Computed values

ωB97X-D3(BJ) gives gaseous La(OMe)⁻ (doublet, anion of: methoxolanthanum) a R_La–O of 2.175 Å.